DFT results

At the LAK on r2SCAN geometries level, SiGe (F-43m) with In on 6.25% of the Si sites (1.5×10²¹ cm⁻³) (ordered alloy, periodic array of neutral dopants, at the undoped r2SCAN lattice, no spin-orbit coupling) (remark: the same calculation in HSE06 missed its lab check) shows an optical mass m_opt of the pristine host in the rigid-band approximation (RBA) at equivalent hole doping of 0.363 m₀ and an unscreened plasma energy of the undoped host in the rigid-band approximation at the same hole concentration of 2.36 eV.

At the TASK on r2SCAN+rVV10 geometries level, Ta-doped 2H-WSe2 (P63/mmc) with 4.17% of W sites substituted (6.7×10²⁰ cm⁻³) (bulk layered crystal, periodic array of neutral dopants, at the undoped r2SCAN+rVV10 lattice, no spin-orbit coupling) (remark: the same calculation in HSE06 missed its lab check; the sampled k-points may miss some valleys) shows a conductivity effective mass of the undoped host with an equal hole concentration in jellium of 0.817 m₀ and an unscreened plasma frequency ħω_p (undoped host, same hole density, compensating jellium) of 1.06 eV.

According to TASK on r2SCAN geometries, bulk Si (Fd-3m) containing Bi_Si defects at a site fraction of 1.56% (7.7×10²⁰ cm⁻³) (periodic array of neutral dopants, at the undoped r2SCAN lattice, no spin-orbit coupling) (remark: the same calculation in HSE06 missed its lab check) has a rigid-band electron optical effective mass of the undoped host at equal carrier density of 0.349 m₀ and an unscreened plasma energy of the undoped host in the rigid-band approximation at the same electron concentration of 1.75 eV.

According to r²SCAN, crystalline Si3Ge (P-4m2) with 1.9×10²⁰ cm⁻³ of As impurities at 1.56% Ge-site occupancy (ordered alloy, periodic array of neutral dopants, at the undoped r2SCAN lattice, no spin-orbit coupling) (remark: the same calculation in HSE06 missed its lab check; the sampled k-points may miss some valleys) has an optical mass m_opt with the donors replaced by host atoms and jellium at the same free-electron count of 0.451 m₀ and an intraband plasma frequency of the pure host at equal electron doping with a homogeneous neutralizing background of 0.759 eV.

At the r²SCAN level, P63mc 4H-SiC with 2.78% Sb occupancy of the Si sublattice (1.3×10²¹ cm⁻³) (periodic array of neutral dopants, site beside 4 C (quasi-cubic), at the undoped r2SCAN lattice, site symmetry 3m, no spin-orbit coupling) (remark: the same calculation in HSE06 missed its lab check; another form is close in energy, and other methods may prefer it) shows a rigid-band electron optical effective mass of the undoped host at equal carrier density of 0.443 m₀ and an unscreened plasma energy of the undoped host in the rigid-band approximation at the same electron concentration of 2.04 eV.

At the TASK on r2SCAN geometries level, Sb-substituted 3C-SiC (F-43m) at a doping level of 1.8×10²¹ atoms/cm³ (3.7% of Si lattice positions) (periodic array of neutral dopants, at the undoped r2SCAN lattice, no spin-orbit coupling) (remark: the same calculation in HSE06 missed its lab check) shows a rigid-band electron optical effective mass of the undoped host at equal carrier density of 0.356 m₀ and an unscreened plasma energy of the undoped host in the rigid-band approximation at the same electron concentration of 2.63 eV.

At the LAK on r2SCAN+rVV10 geometries level, substitutionally doped 2H-MoSe2 (P63/mmc, Re on Mo, site fraction 12.5%, N_Re = 2.0×10²¹ cm⁻³) (bulk layered crystal, periodic array of neutral dopants, at the undoped r2SCAN+rVV10 lattice, no spin-orbit coupling) (remark: the same calculation in HSE06 missed its lab check) shows a rigid-band electron optical effective mass of the undoped host at equal carrier density of 0.791 m₀ and an unscreened plasma energy of the undoped host in the rigid-band approximation at the same electron concentration of 1.88 eV.

According to HSE06 on r2SCAN geometries, Si (Fd-3m) with Al on 1.85% of the Si sites (9.2×10²⁰ cm⁻³) (periodic array of neutral dopants, at the undoped r2SCAN lattice, no spin-orbit coupling) (remark: this method missed its lab check) has an optical mass m_opt of the pristine host in the rigid-band approximation (RBA) at equivalent hole doping of 0.376 m₀ and an unscreened plasma energy of the undoped host in the rigid-band approximation at the same hole concentration of 1.84 eV.